First-principles data

Within DFT-r2SCAN, TaPt6Cu5 (Cmmm) is found to have a Pt–Cu nearest-neighbor distance of 2.65 Å and a Ta–Pt nearest-neighbor distance of 2.66 Å.
Within DFT-r2SCAN, Ba2Cu3MgF14 (P-1) is found to have a Cu–F nearest-neighbor distance of 1.86 Å, a Mg–F nearest-neighbor distance of 2.05 Å and a Ba–F nearest-neighbor distance of 2.61 Å.
LuSbI6 (C2) was studied in r²SCAN+rVV10, where its Lu–I nearest-neighbor distance equals 2.97 Å and its Sb–I nearest-neighbor distance equals 3.02 Å.
Hg2GeS4 (I-4) was studied in DFT-r2SCAN, where its Ge–S nearest-neighbor distance equals 2.23 Å and its Hg–S nearest-neighbor distance equals 2.57 Å.
Ca$_{3}$Ga$_{4}$Al$_{7}$ (C2/m, no. 12) was studied in DFT-r2SCAN, where its Ga–Al nearest-neighbor distance equals 2.57 Å and its Ca–Ga nearest-neighbor distance equals 3.07 Å.
SrLaAu2 (Fm-3m) was studied in DFT-r2SCAN, where its La–Au nearest-neighbor distance equals 3.27 Å and its Sr–Au nearest-neighbor distance equals 3.27 Å.
MnGaICl$_{4}$ (C2/m, no. 12) was studied in r²SCAN+U+rVV10, where its Ga–Cl nearest-neighbor distance equals 2.12 Å, its Mn–Cl nearest-neighbor distance equals 2.48 Å and its Mn–I nearest-neighbor distance equals 2.71 Å.
Within DFT-r2SCAN, Y$_{8}$As$_{4}$PS$_{3}$ (R$\bar{3}$m, no. 166) is found to have an Y–P nearest-neighbor distance of 2.82 Å, an Y–As nearest-neighbor distance of 2.84 Å and an Y–S nearest-neighbor distance of 2.85 Å.